{"formula": "Pd2GeAs", "sg": "Pmn21", "case": "(111) surface", "xc": "r2SCAN", "surface energy [J/m2]": 0.84}
{"formula": "(010)-oriented orthorhombic Mo2NH2 surface", "sg": "Fdd2", "xc": "r2SCAN", "remark": "perhaps lowered by a distortion", "surface energy [J/m2]": 0.12}
{"formula": "(100)-oriented tetragonal Pd5BaSb4 surface", "sg": "I-4", "xc": "r2SCAN", "surface energy [J/m2]": 0.63}
{"formula": "(130)-oriented orthorhombic BePt6Ir2Si3 surface", "sg": "Cmmm", "xc": "r2SCAN", "surface energy [J/m2]": 2.28}
{"formula": "(100)-oriented orthorhombic AgSi2SbAs2 surface", "sg": "Cmc21", "xc": "r2SCAN+rVV10", "surface energy [J/m2]": 0.49}
{"formula": "Mo2TcGe", "sg": "P42/mmc", "case": "(001) surface", "xc": "PBEsol", "surface energy [J/m2]": 2.36}
{"formula": "(001)-oriented monoclinic YLaSb2Se6 surface", "sg": "P21/c", "xc": "r2SCAN", "surface energy [J/m2]": 0.30}
{"formula": "AgGe2SbTe4", "sg": "R3m", "case": "(11-20) surface", "xc": "r2SCAN+rVV10", "surface energy [J/m2]": 0.49}